Computed values

[harmonic transition-state theory on rev-vdW-DF2] elementary step CH2CH* + * → C2H2* + H* on Ru(10-15) (remark: this method missed its lab check on barriers): log10 of the forward rate constant in s⁻¹ (200 °C) = 10.0, log10 of the forward rate constant in s⁻¹ (300 °C) = 10.5, log10 of the forward rate constant in s⁻¹ (400 °C) = 10.9, log10 of the backward rate constant in s⁻¹ (300 °C, per site at unit coverages) = 4.3
[harmonic transition-state theory on optB88-vdW//rev-vdW-DF2] elementary step CH3CH* + * → CH3C* + H* on Mo(110) (remark: the same calculation in rev-vdW-DF2 missed its lab check on barriers): log10 of the forward rate constant in s⁻¹ (200 °C) = 12.6, log10 of the forward rate constant in s⁻¹ (300 °C) = 12.9, log10 of the forward rate constant in s⁻¹ (400 °C) = 13.1, log10 of the backward rate constant in s⁻¹ (300 °C, per site at unit coverages) = 4.8
[harmonic transition-state theory on optB88-vdW//rev-vdW-DF2] elementary step CH3CO* + * → CH3C* + O* on Ir(211) (remark: the same calculation in rev-vdW-DF2 missed its lab check on barriers): log10 of the forward rate constant in s⁻¹ (200 °C) = -1.2, log10 of the forward rate constant in s⁻¹ (300 °C) = 1.2, log10 of the forward rate constant in s⁻¹ (400 °C) = 2.8, log10 of the backward rate constant in s⁻¹ (300 °C, per site at unit coverages) = -0.9
[harmonic transition-state theory on RPBE//rev-vdW-DF2] formation of cyclo[C(C)CHCHCHCH]* and H* from cyclo[C(CH)CHCHCHCH]* on the Rh(211) facet: log10 of the forward rate constant in s⁻¹ (200 °C) = 11.5, log10 of the forward rate constant in s⁻¹ (300 °C) = 11.8, log10 of the forward rate constant in s⁻¹ (400 °C) = 12.0, log10 of the backward rate constant in s⁻¹ (300 °C, per site at unit coverages) = 7.4